Calculated properties

Task: estimate the HSE06, on the structure from r²SCAN, of the electrons alone, at long wavelengths result for Na9Li4Fe3Zr3Ti5O27 in P3.
Answer: refractive index from the HSE06 hybrid functional 1.968 and optical birefringence from the HSE06 hybrid functional 0.231

Q: What does r²SCAN give for monoclinic TiRbTe₂ in C2/c?
A: The shear modulus G is 6 GPa and the E-modulus is 16 GPa.

Q: What does r²SCAN+U give for rhombohedral Rh₂AlFeO₆ in R3?
A: The maximum on-site magnetic moment is 3.93 Bohr magnetons.

Task: estimate the r²SCAN+U result for trigonal WNi₂O₆ in P312.
Answer: total magnetic moment per atom 0.2 μB/atom

Task: estimate the r²SCAN result for trigonal Cr₃RbO₈ in P3̄.
Answer: atomic volume 15 A^3/atom

Task: estimate the r²SCAN result for tetragonal Ti₃N in P4₂/mnm.
Answer: total magnetic moment per atom 0.0 μB/atom

Q: What does r²SCAN give for monoclinic Fe₁₅CaAs₃₂ in C2/m?
A: The atomic volume is 16 A^3/atom.

Task: estimate the r²SCAN result for monoclinic Cs₃SiSe₃ in C2/m.
Answer: atomic volume 39 A^3/atom